MnNiCu14 [Amm2] by DFT (r2SCAN) => calculated band gap 0.00 eV
Ba3Sb4Se9 [P2_1/c] by hybrid DFT (HSE06) => calculated band gap 1.43 eV